amorphous HfO2 film surface with an areal OH density of 6.7/nm², (cyclopentadienyl)tris(dimethylamido)zirconium adsorbed on a full inhibitor layer of aniline (bound by aniline + OH* → C6H6N* + H2O; 4.2 per nm²), 1.19 nm² cell, gas at 10 Pa / transition-state theory on ωB97M-V//r²SCAN+rVV10 (remark: not checked against measurements; one patch of a glass that a learned potential made; with estimated vibrations) / log10 of the equilibrium fractional coverage by the intact molecule, ignoring reactions (250 °C): -7.7
bare TiN(100) surface, reaction C2H6ClSi* → CH3* + CH3ClSi* at a full inhibitor layer of dichlorodimethylsilane (bound by SiMe2Cl2 → SiC2H6Cl* + Cl*; 1.7 per nm²), 1.78 nm² cell / optB88-vdW//r²SCAN+rVV10 (remark: r2SCAN+rVV10 missed its lab check on layers' densities and losses; the products may lie far above their lowest places) / reaction energy (to the adsorbed products): 1.33 eV